Calculated properties

WC predicts that Rb4BeP2 (R-3m) has a calculated direct band gap of 1.053 eV.